Formula & Symmetry & System & Method & Remark & Result \\
\hline
LaRh$_{4}$Si$_{4}$Sm & Cmmm & +1% isotropic strain within the (010) plane & GGA-PBEsol & - & first-shell Rh bond distance (max.) 2.404 Å; strain perpendicular to the (010) plane -0.822 % \\
BaH$_{5}$RhSr & Imm2 & - & HSE & - & first-shell Rh bond distance (max.) 1.808 Å \\
Cu$_{2}$Lu$_{3}$MgRh$_{3}$ & Amm2 & +0.8% isotropic strain within the (001) plane & r²SCAN & - & first-shell Rh bond distance (max.) 2.907 Å; strain perpendicular to the (001) plane -0.907 % \\
Co$_{2}$Nb$_{3}$Rh & Cm & under 6 GPa & r²SCAN & - & first-shell Rh bond distance (max.) 2.882 Å; volumetric strain -2.569 % \\
RhSn & Pnma & +2.4% isotropic strain within the (100) plane & r²SCAN & - & first-shell Rh bond distance (max.) 2.867 Å; strain perpendicular to the (100) plane -2.163 % \\
Cs$_{3}$F$_{6}$Rh & C2/m & -1% uniaxial strain parallel to [010] & r²SCAN & - & first-shell Rh bond distance (max.) 1.997 Å; average transverse strain 0.370 % \\
MnNi$_{2}$RhSe$_{8}$ & C2/m & under 4 GPa & r2SCAN+rVV10 & not the ground state & first-shell Rh bond distance (max.) 2.455 Å; volumetric strain -6.375 % \\
RhAlCu2 & Pmm2 & -3% biaxial strain in the (001) plane & r²SCAN & - & first-shell Rh bond distance (max.) 2.788 Å; strain perpendicular to the (001) plane 3.098 % \\
Al$_{6}$NiRh$_{3}$ & Amm2 & under 12 GPa & r²SCAN & - & first-shell Rh bond distance (max.) 3.021 Å; volumetric strain -5.856 % \\
Mo2RhNi & Pmmn & +2.25% biaxial strain in the (001) plane & r²SCAN & - & first-shell Rh bond distance (max.) 2.792 Å; strain perpendicular to the (001) plane -1.729 % \\
Cr$_{3}$Rh$_{13}$ & Amm2 & - & GGA-PBEsol & - & first-shell Rh bond distance (max.) 2.751 Å \\
CrRh2Te4 & C2/m & -1% biaxial strain in the (100) plane & GGA-PBEsol & - & first-shell Rh bond distance (max.) 2.798 Å; strain perpendicular to the (100) plane 1.034 % \\
HRhS2 & Pmn21 & - & HSE06+D3 & - & first-shell Rh bond distance (max.) 2.370 Å \\
Al$_{3}$Rh$_{5}$ & Cmmm & +1% isotropic strain within the (010) plane & r²SCAN & - & first-shell Rh bond distance (max.) 3.219 Å; strain perpendicular to the (010) plane -0.884 % \\
CrRh$_{6}$Ru$_{2}$ & C2/m & +2.4% isotropic strain within the (001) plane & r²SCAN & - & first-shell Rh bond distance (max.) 2.951 Å; strain perpendicular to the (001) plane -1.472 % \\
VRh & Cmmm & - & r²SCAN & - & first-shell Rh bond distance (max.) 2.905 Å \\
Rh$_{5}$Sn$_{3}$ & Cmmm & - & r²SCAN & - & first-shell Rh bond distance (max.) 3.175 Å \\
Al$_{6}$Co$_{4}$NiRh & Imm2 & -0.5% uniaxial strain parallel to [001] & GGA-PBEsol & - & first-shell Rh bond distance (max.) 2.865 Å; average transverse strain 0.151 % \\
Rh$_{2}$Ta & Cmmm & +1.5% isotropic strain within the (100) plane & r²SCAN & - & first-shell Rh bond distance (max.) 2.925 Å; strain perpendicular to the (100) plane -1.633 % \\
Cd2LaRh & Cmcm & +2% uniaxial strain along [010] & r²SCAN & - & first-shell Rh bond distance (max.) 3.240 Å; average transverse strain -0.470 % \\
In$_{7}$Pt$_{4}$Rh$_{2}$Sn & Pm & -0.8% uniaxial strain parallel to [100] & r²SCAN & - & first-shell Rh bond distance (max.) 2.787 Å; average transverse strain 0.365 % \\